r²SCAN gives orthorhombic SrGeSe2 (Pmc2_1) (on the lattice of SrSnSe2) an avg. NN distance r_NN of 2.726 angstrom and a Ge-site bond length averaged over the 6 nearest neighbours of 3.144 angstrom.